Task: estimate the r2SCAN+rVV10 result for the ligand transfer F* + SiHCl(CH3)2 → Cl* + SiHF(CH3)2, which hands Cl to a top Al atom (originally bonded to 4 F and 2 O) on amorphous AlOF (1.39 nm² cell) (remark: this method missed its lab check on barriers; one site of one small amorphous model; the starting site has a lower form).
Answer: activation energy Ea, referenced to the adsorbed state 1.19 eV, ETS relative to the separated reactants 0.38 eV, backward barrier from the adsorbed product state 1.59 eV and overall barrier including desorption (largest rise from any state to a later one) 1.19 eV

Task: estimate the rev-vdW-DF2//r2SCAN+rVV10 result for H2O adsorbed on a full inhibitor layer of pyrrole (bound by pyrrole + OH* → C4H4N* + H2O; 3.3 per nm²) on amorphous HfO2 with 6.7 OH per nm² (1.19 nm² cell) (remark: r2SCAN+rVV10 missed its lab check on layers' densities and losses; one patch of a glass that a learned potential made).
Answer: adsorption energy for molecular (undissociated) adsorption, negative if favorable -0.93 eV

Q: What does r2SCAN+rVV10 give for CF3COOH on an initially clean TiO2(101) surface, anatase polymorph (adsorbed as the whole molecule, 0.86 per square nanometre) (remark: not checked against measurements)?
A: The adsorbate binding energy Eb (more negative = stronger binding) is -1.33 eV.

Task: estimate the r2SCAN+rVV10//rev-vdW-DF2 result for the reaction Ti(C6H6)2* → Ti(cyclo[CCHCHCHCHCH])(C6H6)* + H* on Si-terminated C54-TiSi2(111) (remark: this method puts whole depositions too far uphill).
Answer: surface reaction energy ΔE, each adsorbate in its own cell -0.49 eV